Computed values

formula, symmetry, case, method, remark, result, experiment
ZnK2H2Br2, "P4/mmm, no. 123", -, r2SCAN+D3(BJ), -, energy of formation -0.93 eV per atom, -
B3PAsSb, "Cm, no. 8", -, PET-OMat-S (machine-learned potential), -, lowest optical phonon at the zone centre (negative if imaginary) 148.8 cm⁻¹, -
AlB5N4P2, "Amm2, no. 38", -, r2SCAN+D3(BJ), -, density of states within about 0.4 eV of the Fermi level 0.099 states/eV per atom, -
Ti5HfN6, "P-6m2, no. 187", -, MACE-MPA-0 (machine-learned potential), -, bulk modulus 265 GPa, -
CsNaI2, P-3m1, -, MACE-MPA-0 (machine-learned potential), without LO-TO splitting, top optical phonon 131 cm⁻¹, -
tetragonal perovskite strontium zirconium trioxide, -, -, DFT (PBEsol), -, lattice constant a 5.744 Å; lattice constant c 8.332 Å; density 5.481 g/cm³; mean distance to the nearest neighbour 2.187 Å; shortest distance from Sr to its first shell of neighbours 2.593 Å; longest distance from Sr to its first shell of neighbours 2.872 Å, "a = 5.85, c = 8.295 Å (tetragonal, high-temperature form, above 900 C), density 5.3 g/cm³ (tetragonal perovskite, 1173 K, theoretical density)"
TiFe2LaO6, "P3m1, no. 156", fixed LaLu2TiO6 cell, DFT (PBE), -, computed band gap 0.00 eV, -
Ti2V2O7, "Ima2, no. 46", -, PBE+U, -, lattice constant a 10.37 Å; lattice constant b 6.932 Å; lattice constant c 7.572 Å, -